DFT results

crystal & system & theory & Si–B(leaving group) Wiberg bond index & intrinsic atomic orbital partial charge on the central silicon atom [e] & q$_{IAO}$(leaving B) [e] \\
\hline
second transition state in the aqueous cleavage of the Si-B bond of SiH2(OH)-BH3⁻ (a cluster model of boron-doped silicon) by F⁻ with NH4⁺ & 3 further explicit waters, etchant at 1 mol/L, its parts already together, direct path with no adduct; at this point: 2 H transfers & ωB97M-V/SMD//B3LYP-D4 & 0.30 & 1.25 & -0.35 \\